Calculated properties

crystal; space group; theory; result
strontium nitride (Sr₃N); P6₃/mcm; r2SCAN+rVV10; "density of states at the Fermi level 0.46 per eV per atom; unrenormalized Sommerfeld coefficient γ0 4.32 mJ/(mol K²)"
intermetallic Sr₂Cu; Pnma; r2SCAN+rVV10; "density of states at the Fermi level 0.56 per eV per atom; unrenormalized Sommerfeld coefficient γ0 3.99 mJ/(mol K²)"
LaSn; Cmcm; DFT (r2SCAN); "density of states at the Fermi level 0.58 per eV per atom; unrenormalized Sommerfeld coefficient γ0 2.72 mJ/(mol K²); volumetric mass density 6.64 g/cm^3; spin-orbit-corrected formation energy per atom -0.924 eV per atom"
barium germanide (Ba₃Ge₂); P4/mbm; DFT (r2SCAN); "density of states at the Fermi level 0.70 per eV per atom; unrenormalized Sommerfeld coefficient γ0 8.20 mJ/(mol K²)"
thallium molybdenum bromide (Tl₆MoBr₁₂); P1̄; r2SCAN+rVV10; "density of states at the Fermi level 0.21 per eV per atom; unrenormalized Sommerfeld coefficient γ0 9.3 mJ/(mol K²)"
intermetallic La₃PdCu₃; Imm2; DFT (r2SCAN); "density of states at the Fermi level 0.73 per eV per atom; unrenormalized Sommerfeld coefficient γ0 11.97 mJ/(mol K²)"
barium palladium phosphide (Ba₄PdP); P2/m; r2SCAN+rVV10; "density of states at the Fermi level 0.45 per eV per atom; unrenormalized Sommerfeld coefficient γ0 6.30 mJ/(mol K²)"
intermetallic SrCa₄Zn; P4/mmm; DFT (r2SCAN); "density of states at the Fermi level 0.64 per eV per atom; unrenormalized Sommerfeld coefficient γ0 9.00 mJ/(mol K²)"
intermetallic Sr₆AuZn; I4/mmm; DFT (r2SCAN); "density of states at the Fermi level 0.59 per eV per atom; unrenormalized Sommerfeld coefficient γ0 11.04 mJ/(mol K²)"
mercury rhenium fluoride (Hg₃ReF₆); C2/m; r2SCAN+rVV10; "density of states at the Fermi level 0.22 per eV per atom; unrenormalized Sommerfeld coefficient γ0 5.2 mJ/(mol K²)"
Y4Ga3Sn; Imm2; DFT (r2SCAN); "density of states at the Fermi level 0.52 per eV per atom; unrenormalized Sommerfeld coefficient γ0 9.84 mJ/(mol K²)"
Y3Sc3RhSi2; Amm2; DFT (r2SCAN); "density of states at the Fermi level 0.41 per eV per atom; unrenormalized Sommerfeld coefficient γ0 8.73 mJ/(mol K²)"